Calculated properties

Q: What does rev-vdW-DF2 give for the surface reaction Me-amd(ads) + NH3(ads) → HMe-amd(ads) + NH2(ads) on Cu(111) (HMe-amd: N,N'-dimethylacetamidine, Me-amd: N,N'-dimethylacetamidinate)?
A: The length of the breaking N-H bond in the transition state is 1.72 angstrom, the N···H distance in the TS geometry (bond making) is 1.08 angstrom, the TS imaginary mode frequency with a frozen slab (absolute value) is 104 cm⁻¹, the transition-state net Bader charge of the adsorbate is -0.42 e and the change in forward activation energy on including zero-point energy is -0.04 eV.

Q: What does r²SCAN give for an extra H atom in amorphous Ti35Al15N50 (in one cell, at the most stable site, with nearby atoms Al 1.84, Ti 1.92, Ti 2.06 Å away) (remark: a learned potential made the glass)?
A: The net Bader charge of the hydrogen atom is -0.76 e, the approximate partial molar volume of hydrogen (per atom) is 0.9 Å^3, the change in the cell's magnetic moment on adding H is -0.40 μB and the maximum host-atom displacement d_max (found for nitrogen) is 0.07 angstrom.

Q: What does scalar-relativistic ωB97M-V give for a two-atom system of uncharged P and Kr in free space (lowest electronic state found, head-on collision, by centre-of-mass energy) (remark: not checked against measurements)?
A: The r_min(E = 1 eV) is 2.559 angstrom, the r_min(E = 3 eV) is 1.982 angstrom, the r_min(E = 10 eV) is 1.618 angstrom, the r_min(E = 30 eV) is 1.337 angstrom, the r_min(E = 100 eV) is 1.033 angstrom and the r_min(E = 300 eV) is 0.751 angstrom.

Task: estimate the rev-vdW-DF2//r2SCAN+rVV10 result for the reaction O-H* + Ru(tmm)(CO)3 → O-Ru(CO)3(tmm·H)* (Ru(tmm)(CO)3 = tricarbonyl(trimethylenemethane)ruthenium) at a full inhibitor layer of trimethoxy(propyl)silane (bound by Si(nPr)(OMe)3 + H* → SiC5H13O2* + CH4O; 2.8 per nm²) on amorphous SiO2 surface bearing 4.1 OH groups per nm² (1.45 nm² cell) (remark: not checked against measurements; from a constrained structure, not a true saddle; one patch of a glass that a learned potential made; the slab has a lower form; the true top may be higher).
Answer: transition-state level, with the zero of energy at the separated reactants 1.91 eV, activation barrier from the adsorbed state 2.31 eV and change in transition-state energy due to the inhibitor (inhibited − uninhibited, most favorable site on each) 1.68 eV

Task: estimate the r²SCAN result for Rh on Hf's site in HfZrO4 in Pc (an ordered alloy, in its lowest form at each charge) (remark: not checked against measurements).
Answer: (0/-) charge transition level above the VBM 1.41 eV, pressure coefficient of the energy separation from the VBM up to the (0/-1) level 10 meV/GPa and pressure coefficient of the depth of the (0/-1) charge transition level below the conduction band edge 3 meV/GPa

Q: What does r2SCAN-D4/SMD//B3LYP-D4 give for the aqueous cleavage of the Si-O bond of SiF3-OSi(OSiH3)3 (a cluster model of SiO2) by OH⁻ (3 further explicit waters, etchant at 1 mol/L, associative path) (remark: this method missed its lab check; the change with temperature is unreliable)?
A: The lg(k/s⁻¹) per bond from Eyring theory at 80 °C and c(etchant) = 1 mol/L is 4.2.

Task: estimate the rev-vdW-DF2 result for CH3C* → CH3* + C* on Ni(111) (remark: this method missed its lab check).
Answer: energy barrier for the surface reaction from the adsorbed initial state 1.95 eV

Q: What does RPBE on r2SCAN geometries give for Pb on Pt's site at the top of the slip by 1/6[11-2] on (111) in Pt in Fm-3m (remark: not checked against measurements)?
A: The segregation energy at the site closest to the fault plane (negative = bound) is -0.247 eV.

Task: estimate the r2SCAN on r2SCAN+rVV10 geometries result for an O atom (bonded to C) of gaseous carbon monoxide (CO) (isolated molecule).
Answer: net Bader charge of the oxygen atom in the ground state -1.15 e and net Bader charge of the core-ionized oxygen atom, core-hole charge included -0.57 e

Task: estimate the r2SCAN+rVV10 result for a C atom (in C6H6N; bonded to H and 2 C, and to Ru of the surface; C-C 1.43 to 1.44 Å, C-surface Ru 2.17 Å; one of 3 alike) of the adsorbed product of the step aniline → NHPh* + H* (aniline dissociates at a bond to H) on bare Ru(0001) (coverage 0.99 per nm²) (remark: the product may have lower forms).
Answer: interatomic distance between bonded C and H atoms 1.08 angstrom and height relative to the topmost heavy atom of the surface before adsorption 2.2 angstrom

Task: estimate the r2SCAN+rVV10//rev-vdW-DF2 result for the reaction SiH2I2* → SiHI2* + H* on Si-terminated MnP-type RhSi(011) (axes b < a < c) (remark: the same calculation in rev-vdW-DF2 missed its lab check; it probably has a faster way to split; the saddle is mainly another motion than the bond's breaking).
Answer: energy barrier for the surface reaction from the adsorbed initial state 0.05 eV and apparent activation barrier, referenced to the gas-phase reactant -0.78 eV

Task: estimate the r2SCAN+rVV10 result for polar orthorhombic (Pca21) HfO2 with Mg on 3.12% of the cation sites and compensating vacancies on 1.56% of the O sites ((111) film at -2% biaxial strain, one quasi-random Hf31MgO63 cell, uniform polarization reversal with the polar and spacer layers swapping roles).
Answer: transition-state cell volume normalized per cation site 33.03 Å^3 and calculated VBM–CBM gap (at the transition state) 4.54 eV

Task: estimate the r²SCAN result for B on C's site next to interstitial O in 4H-SiC in P63mc (4H polytype, charge +1, Cs symmetry, local vibrational mode: the 4th highest of 4, in a phonon gap).
Answer: fractional contribution of the defect's oxygen atom to the kinetic energy of the mode 0.32, fractional contribution to the mode kinetic energy from a C atom in the neighbourhood of the defect 0.19, mode KE fraction on one Si (1.76 Å from defect O) 0.07, mode KE fraction on one Si (1.75 Å from defect O) 0.07 and angle of the mode eigenvector to the crystallographic c axis at the defect's oxygen atom 33 °

Task: estimate the ωB97M-V/SMD//B3LYP-D4 result for the oxidation of the Si–Si bond in the silicon cluster model SiH(SiH3)2-SiH3 by ClO⁻ in aqueous solution (3 further explicit waters, etchant at 1 mol/L, one-step oxidation) (remark: this method missed its lab check).
Answer: ΔG‡(25 °C, largest rise from reactants or any earlier minimum) 55.6 kJ/mol, lg(k/s⁻¹) per bond from Eyring theory at 25 °C and c(etchant) = 1 mol/L 3.0 and log10 of the dilute-limit bimolecular TST rate constant per bond in M⁻¹ s⁻¹ at 25 °C 3.0

Q: What does rev-vdW-DF2 give for bond cleavage in MoNCl* yielding MoN* and Cl* on the Mo/N-terminated (001) facet of β-phase Mo2N (remark: the saddle has no imaginary mode on a rigid slab)?
A: The length of the breaking Mo-Cl bond in the transition state is 3.88 angstrom, the transition-state net Bader charge of the adsorbate is -1.10 e and the change in forward activation energy on including zero-point energy is -0.02 eV.

Task: estimate the r2SCAN+rVV10//rev-vdW-DF2 result for the decomposition SiHCl3* → SiCl3* + H* over Si-terminated IrSi(011), indexed with b < a < c (remark: the same calculation in rev-vdW-DF2 missed its lab check).
Answer: energy barrier for the surface reaction from the adsorbed initial state 0.02 eV and apparent activation barrier, referenced to the gas-phase reactant -0.52 eV

Q: What does B2GP-PLYP-D3(BJ)//ωB97X-D3(BJ) give for the dissociation of Si(O)H into SiH and O in the gas phase (remark: not checked against measurements)?
A: The bond dissociation energy at 0 K is 6.02 eV.

Task: estimate the transition-state theory on optB88-vdW//r2SCAN+rVV10 result for the reaction [C4H9O3P]H* + MoF6 → [C4H9O3P]MoF5* + HF at a full inhibitor layer of butylphosphonic acid (bound by BuPO3H2 → PC4H10O3* + ½ H2; 5.6 per nm²) on bare TiN(100) slab (1.78 nm² cell, gas at 10 Pa) (remark: not checked against measurements; from a constrained structure, not a true saddle; its electronic state is in doubt; the adsorbed precursor is ionized, so this holds only at about one per cell; the final products' energy is unknown; with estimated vibrations).
Answer: log10(net TOF / s⁻¹) at 250 °C, without competing reactions -32.6, log10(net TOF / s⁻¹) at 400 °C, without competing reactions -25.5 and log10(net TOF / s⁻¹) at 550 °C, without competing reactions -20.9

Q: What does harmonic transition-state theory on r2SCAN+rVV10//rev-vdW-DF2 give for CH2CHCHCH2O* dissociation to CH2CHCHCH2* + O* at the (211) surface of rhodium (remark: the same calculation in rev-vdW-DF2 missed its lab check on barriers; the slab's lower magnetic state isn't used)?
A: The log₁₀ of the forward rate constant kf (s⁻¹) at 200 °C is 4.7, the log₁₀ of the forward rate constant kf (s⁻¹) at 300 °C is 6.3, the log₁₀ of the forward rate constant kf (s⁻¹) at 400 °C is 7.4 and the log10 kb (s⁻¹ per site, unit coverages) at 300 °C is -2.1.

Q: What does r²SCAN give for an O atom (bonded to 2 In and 1 Zn; 3.20 Å from the defect) at an O vacancy (charge +2; the missing O was bonded to 4 In; nearest metals In at 2.2 Å, In at 2.4 Å, In at 2.4 Å, In at 2.4 Å and Zn at 3.6 Å) in amorphous In-Ga-Zn-O (In:Ga:Zn = 5:1:3) (remark: not checked against measurements; a learned potential made the glass; without the cell's charged background, about 0.2 eV higher per unit of positive charge; with the core hole its sign may differ)?
A: The O 1s binding energy shift without final-state effects, relative to the O average in the defect-free film is -0.58 eV and the initial-state ΔBE(O 1s) vs. the same atom without the defect is 0.15 eV.

Task: estimate the ωB97M-V//ωB97X-D3(BJ) result for gaseous Mo(NtBu)2 (name: bis(tert-butylimido)molybdenum).
Answer: Mo 4d character of the excess-electron orbital in the relaxed anion 38 %, N 2p character of the excess-electron orbital in the relaxed anion 26 %, Mo 5s character of the excess-electron orbital in the relaxed anion 25 %, contribution from outside the free atoms' occupied shells to the extra electron's orbital in the optimised anion 7 % and root-mean-square radius of the excess electron's orbital at the optimized anion geometry 1.9 angstrom

Task: estimate the r²SCAN result for an In atom (bonded to 6 O; 3.92 Å from the defect) at an O vacancy (charge 0; the missing O was bonded to 1 In, 1 Ga and 1 Zn; nearest metals Ga at 1.4 Å, Zn at 2.0 Å, In at 2.0 Å, In at 3.3 Å and Zn at 3.4 Å) in amorphous In-Ga-Zn-O (In:Ga:Zn = 2:3:1) (remark: such values missed their lab check, which had only other elements; a learned potential made the glass).
Answer: ¹¹⁵In NQCC (C_Q) -223 MHz and quadrupolar asymmetry parameter ηQ 0.32

Task: estimate the r2SCAN+rVV10 result for the (0001) surface of α-Al2O3 with 15.3 HCl per nm² adsorbed on the clean surface (1.37 nm² cell) (remark: a rebuilt layer, which a real surface needn't reach).
Answer: shift of the vacuum level from the unmodified surface, relative to the potential deep in the slab 2.84 eV

Task: estimate the r2SCAN+rVV10 result for the perovskite polymorph of KTaO3 ((001) film at -1% biaxial strain, space group P4mm, pseudocubic axes a ≤ b) (remark: this method missed its lab check; functionals disagree on how polar it is; the cell is polar, so this may be a frozen ferroelectric's response; r2SCAN+rVV10 missed a lab check of how strain shifts anatase's soft mode; the soft mode is very sensitive to the pseudopotentials).
Answer: soft-mode frequency along the a axis 143 cm⁻¹, soft-mode frequency (E ∥ b) 143 cm⁻¹, wavenumber of the soft transverse optical phonon polarised along c 104 cm⁻¹, ratio of the soft-mode dielectric strength to the ionic permittivity along a 0.79, soft-mode fraction of the ionic dielectric constant along b 0.79 and soft-mode fraction of the ionic dielectric tensor component ε_ion,cc 0.93